Simulation summary

I4Li2NaTl (Cmmm) was studied in HSE (remark: doubtful: it includes the strain energy of another functional's geometry), where its energy of mixing from Na3TlI4 and Li3TlI4 in the Cmmm structure equals 28.56 meV/atom.

I4LiNa2Tl (Cmmm) was studied in GGA-PBEsol (remark: doubtful: the cell and its end members may not have kept one structure), where its energy of mixing from Na3TlI4 and Li3TlI4 in the Cmmm structure equals -9.439 meV/atom.